DFT results

Calculations on amorphous Ge36In9As6Se49 with r2SCAN with HSE06's shift (remark: a learned potential made the glass; this method failed a lab check: Tauc gap, between like materials) yield a calculated E$_g$ (Tauc) of 0.828 eV.